Simulation summary

| Compound | Space group | Functional | E_f [eV per atom] |
|---|---|---|---|
| monoclinic ZrHf3S6Se2 | C2/m, monoclinic | rev-vdW-DF2 | -1.63 |